Computed values

Within PET-OMAD-S (machine-learned potential), Mg2Ti4CN [P-3m1] (-1% uniaxial strain along [0001]) is found to have an energy relative to the unstrained cell of 0.662 meV/atom and a uniaxial stress, positive in tension of -1.478 GPa.

rhombohedral Hf2 N3 Zr2 [R3m] (uniaxial [0001] strain of -0.8%) was studied in GGA-PBEsol, where its volume equals 13.2 Å³/atom.

cubic Co2 Mg1 Ta1 [Fm-3m] (at the lattice parameters of MgZrCo<sub>2</sub>) was studied in MS1, where its net moment equals 0.27 μB/atom.

Within HSE06+D3(BJ), monoclinic C<sub>7</sub>H<sub>8</sub>Se [P2<sub>1</sub>] is found to have a volume of 10.6 Å³/atom.